Relaxed structures from a DFT study of B on Al's site at the As core of the 90° Shockley partial in AlAs (F-43m)

They can include metastable forms and reference structures, such as a clean host or a free molecule. Learned potentials proposed many of the starting structures, and made any amorphous part.

The defect in the dipole's cell (Al287As288B, charge -1, net moment 1 μB), relaxed in r2SCAN:
576
Lattice="19.6482 -19.728 0.0167 22.0094 19.728 -0.0284 0 0 16.0645" pbc="T T T"
Al 22.723 -16.021 0.015
As 22.626 -13.559 0.011
Al 17.992 -12.744 0.012
As 10.987 -10.292 0.02
As 17.977 -10.277 0.01
As 24.896 -10.242 0.006
Al 20.302 -9.45 0.012
As 20.355 -6.986 0.015
As 27.232 -6.987 0.012
Al 15.723 -6.165 0.006
Al 29.542 -6.197 0.031
Al 8.62 -6.129 0.013
Al 22.68 -6.149 0.018
As 8.537 -3.66 0.016
As 15.863 -3.7 0.005
As 22.831 -3.687 0.022
As 29.602 -3.74 0.023
Al 3.814 -2.863 0.008
Al 18.232 -2.878 0.016
Al 25.168 -2.848 0.03
As 18.595 -0.43 0.016
Al 1.091 0.416 0.013
Al 20.936 0.419 0.026
Al 28.067 0.416 -0.01
As 35.451 2.809 -0.012
As 21.192 2.875 0.01
Al 16.671 3.747 0.004
Al 23.529 3.71 0.015
As 30.651 6.073 0.033
As 16.734 6.188 0.006
As 23.632 6.172 0.007
Al 32.981 6.934 0.005
Al 19.039 7 0.002
Al 25.967 6.985 0.013
As 12.148 9.439 -0.001
As 19.058 9.452 0.001
As 26 9.454 0
Al 14.462 10.206 0.007
Al 21.361 10.285 -0.005
Al 28.331 10.273 0.007
As 14.444 12.637 0.026
As 21.319 12.744 -0.015
As 28.307 12.746 -0.01
Al 16.721 13.494 -0.021
Al 23.627 13.57 -0.016
As 3.441 -0.415 0.074
Al 7.99 0.433 0.057
Al 30.634 3.569 0.092
Al 31.905 -2.972 0.181
Al 14.075 0.63 0.17
As 32.362 -0.525 0.645
Al 11.525 0.64 1.542
As 34.736 -0.601 1.739
As 12.258 -3.604 1.873
As 10.956 2.979 1.94
As 16.96 -16.855 2.011
Al 19.27 -16.021 2.018
As 19.167 -13.56 2.017
As 26.059 -13.512 1.997
Al 14.442 -12.816 2.017
Al 21.478 -12.73 2.018
As 14.465 -10.317 2.013
As 21.461 -10.267 2.017
As 28.332 -10.258 2.006
Al 16.802 -9.47 2.019
Al 30.642 -9.49 2.021
Al 9.827 -9.425 2.03
Al 23.769 -9.422 2.019
As 30.634 -7.059 2.033
As 16.864 -6.992 2.025
As 23.826 -6.962 2.02
As 9.84 -6.924 2.021
Al 19.207 -6.166 2.024
Al 12.191 -6.095 1.958
Al 26.141 -6.122 2.022
As 5.038 -3.668 2.024
As 19.361 -3.699 2.031
As 26.298 -3.656 2.028
Al 35.138 -3.026 1.976
Al 14.69 -2.853 1.988
Al 21.715 -2.856 2.03
As 22.092 -0.408 2.022
As 29.196 -0.342 2.029
Al 17.513 0.419 2.022
Al 24.486 0.415 2.012
Al 39.29 0.416 1.985
As 4.225 2.875 2.002
As 17.749 2.872 2.012
As 24.698 2.876 2.01
Al 34.102 3.445 2.003
Al 20.065 3.708 2.015
Al 27.069 3.662 2.025
Al 6.481 3.771 1.974
Al 13.232 3.819 2.008
As 34.115 5.992 1.992
As 27.139 6.14 2.013
As 13.287 6.245 2.011
As 20.169 6.166 2.011
Al 29.49 6.937 2.036
Al 8.703 7.034 1.967
Al 15.602 6.997 2.019
Al 22.484 7.001 2.012
As 15.607 9.436 2.027
As 29.513 9.432 2.012
As 22.518 9.464 2.005
Al 17.903 10.262 2.01
Al 24.838 10.291 2.005
As 17.861 12.712 2.004
As 24.81 12.758 1.996
Al 20.15 13.555 1.994
Al 27.134 13.591 2
As 20.032 16.01 1.979
Al 22.316 16.852 1.978
As 21.978 19.306 1.983
Al 32.948 -6.339 2.063
As 32.923 -3.94 2.134
Al 7.363 -2.793 2.057
Al 28.636 -2.814 2.051
As 15.19 -0.424 2.064
Al 4.649 0.429 2.053
As 31.667 2.499 2.092
As 7.049 -0.337 2.175
B 31.248 0.317 2.193
As 32.242 -0.462 3.842
As 11.816 -0.418 3.755
Al 11.187 -2.804 3.941
As 38.093 -0.423 3.94
Al 35.633 0.323 3.902
As 20.437 -16.85 4.022
Al 22.735 -16.016 4.029
As 15.656 -13.598 4.019
As 22.631 -13.556 4.024
Al 17.982 -12.756 4.021
Al 24.926 -12.715 4.022
As 10.989 -10.309 4.026
As 17.978 -10.288 4.021
As 24.902 -10.259 4.023
Al 20.303 -9.454 4.023
Al 13.31 -9.432 4.011
Al 27.203 -9.435 4.018
As 20.365 -6.99 4.024
As 27.23 -6.988 4.029
As 13.341 -6.933 3.996
Al 29.536 -6.191 4.038
Al 15.7 -6.137 4.026
Al 22.688 -6.143 4.026
Al 8.682 -6.028 4.033
As 36.265 -3.757 4.025
As 15.808 -3.661 4.036
As 22.852 -3.685 4.027
As 8.709 -3.504 4.04
Al 3.791 -2.872 4.021
Al 18.199 -2.862 4.026
Al 25.191 -2.839 4.04
As 3.447 -0.418 4.014
As 25.623 -0.404 4.026
Al 1.114 0.421 3.998
Al 20.921 0.42 4.023
As 35.406 2.791 3.99
As 14.324 2.879 3.986
As 21.2 2.875 4.016
As 7.555 3.019 4.008
Al 16.627 3.699 4.021
Al 23.54 3.707 4.015
Al 37.74 3.658 3.979
Al 9.844 3.812 3.991
As 30.653 6.043 4.037
As 9.851 6.249 3.968
As 16.719 6.153 4.024
As 23.644 6.174 4.013
Al 32.98 6.912 4
Al 12.149 7.037 4.018
Al 19.025 6.98 4.019
Al 25.979 6.995 4.014
As 19.05 9.435 4.014
As 12.146 9.468 4.019
As 26.019 9.471 4.008
Al 14.461 10.229 4.043
Al 21.353 10.274 4.012
Al 28.355 10.304 4.013
As 21.312 12.733 4.002
As 28.359 12.797 4.002
Al 16.708 13.523 4.015
Al 23.617 13.562 4
As 23.497 16.02 3.988
Al 18.863 16.864 3.977
As 29.604 -3.753 4.06
Al 31.868 -2.862 4.066
As 18.554 -0.413 4.065
Al 14.096 0.418 4.082
Al 28.042 0.382 4.116
As 28.204 2.847 4.061
Al 30.61 3.53 4.091
As 14.438 12.658 4.069
Al 8.037 0.622 4.282
Al 10.347 0.618 5.412
Al 39.283 0.407 5.938
As 16.941 -16.862 6.016
Al 19.257 -16.031 6.026
As 19.159 -13.567 6.03
As 26.058 -13.513 6.042
Al 14.479 -12.763 6.025
Al 21.472 -12.737 6.032
As 14.482 -10.281 6.016
As 21.453 -10.274 6.032
As 28.338 -10.254 6.023
Al 16.816 -9.457 6.025
Al 30.644 -9.466 6.04
Al 9.828 -9.43 6.031
Al 23.761 -9.429 6.028
As 16.872 -6.987 6.02
As 23.812 -6.972 6.035
As 30.638 -7.032 6.048
As 9.842 -6.929 6.034
Al 19.211 -6.165 6.025
Al 12.19 -6.084 6.023
Al 26.126 -6.139 6.038
As 5.007 -3.705 6.021
As 19.357 -3.704 6.02
As 12.253 -3.588 6.03
Al 21.704 -2.862 6.021
Al 35.117 -2.903 6.026
Al 7.317 -2.814 6.034
As 34.69 -0.487 5.969
As 22.059 -0.414 6.012
Al 24.406 0.426 5.993
As 4.209 2.879 6.027
As 10.978 2.945 5.952
As 17.745 2.864 6.027
As 24.674 2.884 6.028
Al 34.208 3.604 6.023
Al 13.262 3.746 6.002
Al 20.064 3.696 6.023
Al 27.031 3.702 6.042
Al 6.476 3.767 6.04
As 34.167 6.098 6.013
As 13.286 6.193 6.008
As 20.171 6.158 6.024
As 27.127 6.169 6.029
Al 29.485 6.938 6.031
Al 8.707 7.032 5.989
Al 15.592 6.985 6.034
Al 22.487 6.99 6.021
As 15.606 9.427 6.045
As 29.513 9.432 6.018
As 22.516 9.453 6.017
Al 17.905 10.252 6.022
Al 24.835 10.276 6.015
As 17.868 12.699 6.012
As 24.799 12.739 6.006
Al 20.151 13.56 6.007
Al 27.119 13.565 6.005
As 20.032 16.018 5.986
Al 22.318 16.859 5.994
As 22.003 19.317 5.979
Al 32.926 -6.223 6.071
As 32.881 -3.787 6.109
As 26.272 -3.686 6.051
Al 14.669 -2.807 6.066
Al 28.588 -2.806 6.067
As 6.748 -0.411 6.108
As 29.222 -0.438 6.116
Al 4.471 0.416 6.065
Al 17.391 0.417 6.08
As 31.858 2.76 6.123
As 15.005 -0.357 6.2
Al 32.131 0.279 6.157
As 10.217 -0.41 7.694
Al 10.837 -2.795 7.94
Al 27.833 0.388 7.927
Al 35.902 0.373 7.866
As 20.422 -16.855 8.037
Al 22.717 -16.022 8.046
As 15.668 -13.569 8.036
As 22.624 -13.559 8.041
Al 17.992 -12.742 8.039
Al 24.911 -12.693 8.037
As 10.984 -10.289 8.046
As 17.975 -10.276 8.038
As 24.893 -10.245 8.038
Al 20.299 -9.451 8.039
Al 13.318 -9.449 8.027
Al 27.202 -9.44 8.031
As 13.37 -6.969 8.008
As 20.346 -6.988 8.04
As 27.227 -6.993 8.045
Al 15.721 -6.16 8.031
Al 22.668 -6.153 8.038
Al 8.612 -6.138 8.044
As 36.271 -3.793 8.006
As 8.52 -3.677 8.048
As 15.861 -3.699 8.028
As 22.801 -3.694 8.04
Al 3.811 -2.866 8.04
Al 18.226 -2.876 8.033
Al 25.127 -2.851 8.028
As 18.602 -0.433 8.024
As 25.464 -0.405 8.023
As 38.234 -0.434 7.977
Al 1.096 0.415 8.047
Al 20.927 0.42 8.014
As 28.185 2.848 8.043
As 35.452 2.818 8.021
As 7.622 2.882 8.016
As 21.195 2.874 8.034
As 14.406 3.017 8.024
Al 23.528 3.708 8.035
Al 37.769 3.692 8.006
Al 9.872 3.781 7.963
Al 16.691 3.763 8.037
As 9.848 6.223 7.987
As 16.753 6.203 8.039
As 23.635 6.171 8.034
Al 32.973 6.939 8.018
Al 12.153 7.004 8.014
Al 19.052 7.008 8.034
Al 25.967 6.989 8.038
As 12.148 9.44 8.018
As 19.065 9.458 8.032
As 25.998 9.454 8.029
Al 14.448 10.247 8.044
Al 21.366 10.286 8.026
Al 28.332 10.262 8.028
As 21.321 12.744 8.016
As 28.302 12.734 8.017
Al 16.712 13.497 8.017
Al 23.628 13.568 8.015
As 23.511 16.027 8.002
Al 18.871 16.835 7.999
Al 29.535 -6.205 8.061
As 29.597 -3.762 8.078
As 3.439 -0.418 8.108
Al 7.924 0.406 8.078
Al 30.587 3.587 8.088
As 30.637 6.086 8.052
As 14.416 12.691 8.066
Al 31.901 -3.015 8.216
Al 13.982 0.619 8.291
As 32.359 -0.605 8.65
Al 11.653 0.611 9.393
As 34.675 -0.604 9.745
As 12.266 -3.584 9.891
As 16.965 -16.849 10.034
Al 19.275 -16.021 10.047
As 19.165 -13.561 10.046
As 26.058 -13.523 10.027
Al 14.463 -12.779 10.045
Al 21.475 -12.737 10.049
As 14.472 -10.291 10.043
As 21.448 -10.277 10.047
As 28.331 -10.268 10.034
Al 16.808 -9.459 10.048
Al 30.647 -9.512 10.044
Al 23.754 -9.442 10.049
As 23.788 -6.987 10.049
As 9.845 -6.917 10.05
Al 26.099 -6.171 10.048
Al 12.195 -6.074 9.983
As 26.191 -3.715 10.047
Al 35.127 -3.02 10.015
Al 21.68 -2.861 10.047
Al 14.711 -2.825 10.018
As 28.762 -0.457 10.009
Al 24.332 0.437 10.021
Al 39.305 0.424 9.994
As 4.218 2.869 10.032
As 10.965 2.936 9.957
As 17.77 2.865 10.042
Al 34.169 3.563 10.024
Al 20.075 3.703 10.048
Al 6.477 3.758 9.998
Al 13.229 3.807 10.002
As 34.135 6.068 10.023
As 13.291 6.24 10.037
As 20.179 6.163 10.042
Al 8.703 7.024 9.992
Al 15.6 7.002 10.041
Al 22.491 6.999 10.043
As 15.605 9.444 10.049
As 29.513 9.441 10.043
As 22.522 9.462 10.036
Al 17.905 10.26 10.04
Al 24.84 10.291 10.037
As 17.864 12.709 10.033
As 24.811 12.756 10.027
Al 20.152 13.552 10.024
Al 27.134 13.584 10.03
As 20.037 16.009 10.007
Al 22.321 16.851 10.01
As 21.989 19.305 10.021
Al 9.828 -9.416 10.057
As 30.641 -7.088 10.052
As 16.859 -6.987 10.053
Al 32.933 -6.301 10.131
Al 19.199 -6.166 10.05
As 5.034 -3.676 10.054
As 19.337 -3.702 10.057
Al 28.5 -2.916 10.061
Al 7.357 -2.8 10.09
As 15.289 -0.428 10.089
As 21.993 -0.409 10.051
Al 4.64 0.424 10.092
Al 17.567 0.405 10.064
As 31.736 2.763 10.146
As 24.672 2.886 10.05
Al 27.042 3.69 10.053
As 27.129 6.161 10.051
Al 29.482 6.95 10.063
As 32.886 -3.876 10.249
As 7.025 -0.348 10.219
Al 31.025 0.382 10.433
As 11.808 -0.396 11.705
As 38.097 -0.424 11.942
Al 35.694 0.396 11.871
As 15.667 -13.577 12.049
Al 27.184 -9.484 12.047
Al 13.314 -9.417 12.044
As 13.343 -6.922 12.024
As 29.485 -3.914 12.048
As 36.273 -3.764 12.045
Al 11.204 -2.772 11.958
Al 1.125 0.42 12.037
Al 14.099 0.399 12.044
Al 27.694 0.415 11.988
As 35.435 2.846 12.014
As 14.322 2.869 11.995
As 7.557 3.01 12.033
Al 16.624 3.69 12.034
Al 37.776 3.684 12.007
Al 9.849 3.802 11.973
As 16.721 6.146 12.044
As 9.85 6.242 11.995
Al 32.983 6.947 12.039
Al 12.148 7.029 12.038
Al 19.027 6.974 12.047
As 19.053 9.43 12.043
As 26.02 9.48 12.046
Al 21.356 10.271 12.042
Al 28.357 10.308 12.048
As 21.317 12.73 12.031
As 28.364 12.801 12.035
Al 16.715 13.51 12.045
Al 23.622 13.56 12.032
As 23.503 16.019 12.019
Al 18.87 16.854 12.001
As 20.437 -16.853 12.055
Al 22.735 -16.025 12.062
As 22.623 -13.568 12.058
Al 17.992 -12.749 12.053
Al 24.919 -12.737 12.051
As 10.989 -10.284 12.061
As 17.976 -10.284 12.053
As 24.881 -10.287 12.054
Al 20.298 -9.458 12.055
As 20.345 -6.996 12.056
As 27.183 -7.048 12.055
Al 29.5 -6.328 12.058
Al 22.662 -6.159 12.056
Al 15.704 -6.136 12.06
Al 8.688 -6.022 12.062
As 15.813 -3.665 12.069
As 22.789 -3.701 12.058
As 8.72 -3.5 12.067
Al 3.797 -2.874 12.053
Al 18.202 -2.863 12.067
Al 25.109 -2.87 12.054
As 3.461 -0.418 12.067
As 18.583 -0.418 12.124
As 25.387 -0.415 12.052
Al 20.926 0.421 12.096
As 28.197 2.846 12.078
As 21.198 2.876 12.062
Al 30.612 3.619 12.144
Al 23.53 3.715 12.059
As 30.639 6.106 12.095
As 23.643 6.18 12.054
Al 25.976 7.007 12.054
As 12.146 9.459 12.052
Al 14.461 10.217 12.069
As 14.444 12.648 12.103
Al 31.704 -3.041 12.249
Al 8.047 0.613 12.305
As 31.176 -0.626 12.759
Al 10.384 0.629 13.386
As 28.91 -0.604 13.853
As 34.787 -0.484 13.923
As 14.49 -10.263 14.05
Al 28.478 -3.022 14.049
Al 35.12 -2.94 14.039
Al 39.277 0.413 13.966
As 10.966 2.956 13.963
Al 13.245 3.751 13.988
As 34.188 6.149 14.046
As 13.284 6.194 14.036
Al 8.708 7.021 14.016
As 17.876 12.693 14.041
As 24.802 12.744 14.041
Al 20.157 13.556 14.036
Al 27.124 13.569 14.038
As 20.04 16.018 14.012
Al 22.325 16.859 14.023
As 21.996 19.316 14.006
As 16.944 -16.858 14.05
Al 19.263 -16.032 14.061
As 19.156 -13.57 14.065
As 26.058 -13.518 14.075
Al 14.502 -12.739 14.059
Al 21.468 -12.745 14.066
As 21.441 -10.284 14.066
As 28.335 -10.265 14.058
Al 23.747 -9.451 14.06
Al 30.646 -9.488 14.079
Al 9.829 -9.424 14.073
Al 16.824 -9.449 14.061
As 30.639 -7.055 14.089
As 16.875 -6.983 14.058
As 23.779 -6.998 14.066
As 9.844 -6.923 14.068
Al 32.94 -6.281 14.122
Al 19.213 -6.164 14.067
Al 26.091 -6.199 14.067
Al 12.193 -6.085 14.054
As 5.016 -3.7 14.054
As 19.357 -3.704 14.067
As 26.165 -3.749 14.069
As 12.256 -3.591 14.053
Al 21.703 -2.863 14.079
Al 7.33 -2.819 14.059
Al 14.671 -2.831 14.098
As 22.06 -0.415 14.096
Al 4.503 0.418 14.113
Al 17.411 0.419 14.115
Al 24.395 0.437 14.101
As 4.217 2.876 14.063
As 17.731 2.866 14.059
As 24.672 2.89 14.071
Al 20.057 3.697 14.064
Al 27.027 3.704 14.063
Al 34.263 3.679 14.061
Al 6.483 3.764 14.064
As 20.165 6.158 14.06
As 27.126 6.17 14.066
Al 15.594 6.971 14.051
Al 22.482 6.992 14.059
Al 29.479 6.959 14.095
As 15.612 9.409 14.066
As 29.511 9.447 14.065
As 22.515 9.455 14.053
Al 17.907 10.244 14.05
Al 24.835 10.28 14.053
As 32.9 -3.843 14.188
As 6.799 -0.41 14.167
As 15.01 -0.374 14.184
As 31.926 2.842 14.156
Al 32.556 0.459 14.44
As 10.358 -0.386 15.731
Al 35.921 0.37 15.904
As 13.371 -6.971 16.043
As 36.284 -3.79 16.026
Al 10.868 -2.812 15.979
As 25.647 -0.409 16.042
As 38.246 -0.438 16.007
As 28.231 2.866 16.041
Al 37.772 3.685 16.047
Al 9.872 3.793 15.975
As 9.849 6.228 16.024
Al 12.153 7.004 16.047
As 23.512 16.03 16.036
Al 18.884 16.831 16.025
As 20.426 -16.854 16.074
As 15.668 -13.575 16.071
Al 24.913 -12.691 16.069
Al 13.321 -9.452 16.066
Al 27.205 -9.437 16.065
As 7.629 2.893 16.053
As 14.345 3.029 16.052
